the reaction Mo(cyclo[CCHCHCHCH])* → Mo* + cyclo[CCHCHCHCH]* on Mo/N-terminated β-Mo2N(001) by rev-vdW-DF2 (remark: DFT didn't follow the whole path) -> stretched Mo-C bond length in the TS geometry (bond breaking) 2.12 Å, TS imaginary mode frequency with a frozen slab (absolute value) 23 cm⁻¹, Q_ads^TS (Bader, net) -0.42 e, E_ZPE(TS) − E_ZPE(IS) -0.06 eV